Calculated properties

compound; space group; functional; result
RhNi2Mn; I-4m2, tetragonal; r²SCAN; "Mn 3d PDOS per atom integrated over occupied states 5.6; mean energy of the filled manganese 3d states measured from the Fermi level -2.90 eV; Ni 3d PDOS per atom integrated over occupied states 8.8; mean energy of the filled nickel 3d states measured from the Fermi level -2.00 eV; Rh 4d PDOS per atom integrated over occupied states 8.4; mean energy of the filled rhodium 4d states measured from the Fermi level -3.01 eV"
C10H18CoN2O8; P2_1/c, monoclinic; r2SCAN+rVV10; "C 2p PDOS per atom integrated over occupied states 2.6; C 2p-band center vs. VBM (occupied states) -6.82 eV; O 2p PDOS per atom integrated over occupied states 4.8; O 2p-band center vs. VBM (occupied states) -5.29 eV"
A15 PtTi3; -; r²SCAN; "Ti 3d PDOS per atom integrated over occupied states 2.9; mean energy of the filled titanium 3d states measured from the Fermi level -1.46 eV; Pt 5d PDOS per atom integrated over occupied states 8.8; mean energy of the filled platinum 5d states measured from the Fermi level -4.16 eV"
Zn2Ba2B6O13; P-1, triclinic; r²SCAN; "O 2p PDOS per atom integrated over occupied states 5.0; O 2p-band center vs. VBM (occupied states) -3.04 eV"
GaBiSbO6; P-31c, trigonal; r²SCAN; "Bi 6s PDOS per atom integrated over occupied states 1.5; mean energy of the filled bismuth 6s states measured from the Fermi level -8.83 eV; Bi 6p PDOS per atom integrated over occupied states 1.2; mean energy of the filled bismuth 6p states measured from the Fermi level -4.67 eV; Ga 4s PDOS per atom integrated over occupied states 0.5; mean energy of the filled gallium 4s states measured from the Fermi level -6.44 eV"
Sr3Cu2As4; C2/m; r²SCAN; "Cu 3d PDOS per atom integrated over occupied states 9.8; mean energy of the filled copper 3d states measured from the Fermi level -3.38 eV; As 4s PDOS per atom integrated over occupied states 1.7; mean energy of the filled arsenic 4s states measured from the Fermi level -11.06 eV; As 4p PDOS per atom integrated over occupied states 4.3; mean energy of the filled arsenic 4p states measured from the Fermi level -3.00 eV"
Ni4RuPt3; C2/m; r²SCAN; "Ni 3d PDOS per atom integrated over occupied states 8.7; mean energy of the filled nickel 3d states measured from the Fermi level -2.09 eV; Ru 4d PDOS per atom integrated over occupied states 7.3; mean energy of the filled ruthenium 4d states measured from the Fermi level -2.85 eV; Pt 5d PDOS per atom integrated over occupied states 9.0; mean energy of the filled platinum 5d states measured from the Fermi level -3.70 eV"
Y2Rh6SiB; Fm-3m; r²SCAN; "Y 4d PDOS per atom integrated over occupied states 1.8; mean energy of the filled yttrium 4d states measured from the Fermi level -2.49 eV; Rh 4d PDOS per atom integrated over occupied states 8.4; mean energy of the filled rhodium 4d states measured from the Fermi level -2.43 eV; Si 3p PDOS per atom integrated over occupied states 2.6; mean energy of the filled silicon 3p states measured from the Fermi level -4.17 eV"
InAuPdNi; F-43m, cubic; r²SCAN; "In 5s PDOS per atom integrated over occupied states 1.2; mean energy of the filled indium 5s states measured from the Fermi level -6.41 eV; In 5p PDOS per atom integrated over occupied states 2.3; mean energy of the filled indium 5p states measured from the Fermi level -3.80 eV"
PuPa3K3Se8; R-3m, rhombohedral; r2SCAN+rVV10; "Pu 5f PDOS per atom integrated over occupied states 5.5; mean energy of the filled plutonium 5f states measured from the Fermi level -0.93 eV; Se 4p PDOS per atom integrated over occupied states 4.6; mean energy of the filled selenium 4p states measured from the Fermi level -3.57 eV"
Ag3LuCl6; R-3, rhombohedral; r2SCAN+rVV10; "Ag 4d PDOS per atom integrated over occupied states 9.9; Ag 4d-band center vs. VBM (occupied states) -1.60 eV; Lu 5d PDOS per atom integrated over occupied states 1.8; Lu 4f PDOS per atom integrated over occupied states 14; Lu 4f-band center vs. VBM (occupied states) -3.81 eV; Cl 3p PDOS per atom integrated over occupied states 5.5"
AuTa2C; P6_3/mmc, hexagonal; r²SCAN; "Ta 5d PDOS per atom integrated over occupied states 3.9; mean energy of the filled tantalum 5d states measured from the Fermi level -3.52 eV; Au 5d PDOS per atom integrated over occupied states 9.5; mean energy of the filled gold 5d states measured from the Fermi level -4.98 eV; C 2p PDOS per atom integrated over occupied states 3.3; mean energy of the filled carbon 2p states measured from the Fermi level -5.19 eV"
Zr2TiNiIr2Al3; Amm2; r²SCAN; "Zr 4d PDOS per atom integrated over occupied states 3.1; mean energy of the filled zirconium 4d states measured from the Fermi level -2.75 eV; Ti 3d PDOS per atom integrated over occupied states 2.8; mean energy of the filled titanium 3d states measured from the Fermi level -2.23 eV; Ni 3d PDOS per atom integrated over occupied states 8.9; mean energy of the filled nickel 3d states measured from the Fermi level -2.30 eV"
C7H6CuIN4; C2, monoclinic; r2SCAN+rVV10; "Cu 3d PDOS per atom integrated over occupied states 9.8; Cu 3d-band center vs. VBM (occupied states) -0.89 eV; C 2p PDOS per atom integrated over occupied states 2.3; C 2p-band center vs. VBM (occupied states) -6.45 eV; N 2p PDOS per atom integrated over occupied states 2.9; N 2p-band center vs. VBM (occupied states) -5.83 eV"
Mg4P6N12Te; I-43m, cubic; r²SCAN; "P 3p PDOS per atom integrated over occupied states 1.4; P 3p-band center vs. VBM (occupied states) -6.87 eV; N 2p PDOS per atom integrated over occupied states 4.5; N 2p-band center vs. VBM (occupied states) -3.42 eV; Te 5s PDOS per atom integrated over occupied states 1.8; Te 5s-band center vs. VBM (occupied states) -9.06 eV"
Zn3Cu2La; P6/mmm, hexagonal; r²SCAN; "La 5d PDOS per atom integrated over occupied states 3.0; mean energy of the filled lanthanum 5d states measured from the Fermi level -2.09 eV; La 4f PDOS per atom integrated over occupied states 0.2; mean energy of the filled lanthanum 4f states measured from the Fermi level -1.93 eV; Cu 3d PDOS per atom integrated over occupied states 9.8; mean energy of the filled copper 3d states measured from the Fermi level -3.17 eV"